Simulation summary

We ran DFT-HSE06 on Ti2Co2Cu [P4/mbm] and found that its density of electronic states g(E) within roughly 0.4 eV on either side of the Fermi level is 0.455 states/eV per atom. When a substitutional Mo impurity at the Y site in tetragonal YC$_2$ (1 in 16) is calculated with r²SCAN+SOC, the density of electronic states g(E) within roughly 0.4 eV on either side of the Fermi level is 0.243 states/eV per atom. When Ti$_3$Ru$_4$Al [Pmmm] is calculated with r²SCAN+SOC, the density of electronic states g(E) within roughly 0.4 eV on either side of the Fermi level is 0.391 states/eV per atom. When MgPdGa [P-62m] is calculated with DFT-PBEsol, the density of electronic states g(E) within roughly 0.4 eV on either side of the Fermi level is 0.368 states/eV per atom. We ran OFR2 on V2NbTa2C5 [R-3m] (remark: doubtful: the cells may differ in a second way, such as a distortion that only some of them made, so their differences needn't come from the stated change) and found that its density of electronic states g(E) within roughly 0.4 eV on either side of the Fermi level is 0.429 states/eV per atom. We ran DFT-r2SCAN on a neutral Ru-site vacancy (site 2 of 2) in Ti$_6$Ru$_7$Al$_{16}$ [Fm$\bar{3}$m] (29-atom cell) and found that its density of electronic states g(E) within roughly 0.4 eV on either side of the Fermi level is 0.652 states/eV per atom. We ran DFT-r2SCAN on Mo substituting for V in V3Ni [Pm-3n] (1 in 24) and found that its density of electronic states g(E) within roughly 0.4 eV on either side of the Fermi level is 1.279 states/eV per atom. When Zn substituting for Fe in Co2FeSi [Fm-3m] (1 in 8) is calculated with DFT-r2SCAN, the density of electronic states g(E) within roughly 0.4 eV on either side of the Fermi level is 0.188 states/eV per atom, the near-E$_F$ spin polarization is 57.72 %, the M$_{tot}$ per cell is 42 μB and the maximum local spin moment is 3.080 μB. When the neutral Zr self-interstitial in HfZrTiTe$_6$ [P3m1] (36-atom cell) is calculated with r²SCAN+SOC, the density of electronic states g(E) within roughly 0.4 eV on either side of the Fermi level is 0.445 states/eV per atom. When a substitutional C impurity at the P site in Ta$_4$CoP [I422] (1 in 4) is calculated with r²SCAN-L, the density of electronic states g(E) within roughly 0.4 eV on either side of the Fermi level is 0.684 states/eV per atom. We ran DFT-r2SCAN on a neutral Cu-site vacancy in CaCuF$_6$ [R$\bar{3}$] (32-atom cell) and found that its density of electronic states g(E) within roughly 0.4 eV on either side of the Fermi level is 0.202 states/eV per atom, its near-E$_F$ spin polarization is -96.44 %, its M$_{tot}$ per cell is 1 μB and its maximum local spin moment is 0.657 μB. We ran DFT-PBEsol on As substituting for Ge in Ti2Co3Ge [P63/mmc] (1 in 6) and found that its density of electronic states g(E) within roughly 0.4 eV on either side of the Fermi level is 1.138 states/eV per atom. When a neutral Pt-on-Bi antisite defect in BaPtBi [P$\bar{6}$m2] (24-atom cell) is calculated with DFT-HSE06, the density of electronic states g(E) within roughly 0.4 eV on either side of the Fermi level is 0.517 states/eV per atom. When NiAg$_3$Cu$_2$Al$_8$ [Pm] is calculated with mBEEF, the density of electronic states g(E) within roughly 0.4 eV on either side of the Fermi level is 0.328 states/eV per atom. When a neutral Ag-on-Zn antisite defect (site 3 of 3) in Sr$_2$AgZn$_4$Ga$_3$ [P$\bar{4}$m2] (30-atom cell) is calculated with DFT-HSE06, the density of electronic states g(E) within roughly 0.4 eV on either side of the Fermi level is 0.339 states/eV per atom. We ran DFT-r2SCAN on a substitutional O impurity at the B site in NiB [Cmcm] (1 in 12) and found that its density of electronic states g(E) within roughly 0.4 eV on either side of the Fermi level is 0.358 states/eV per atom.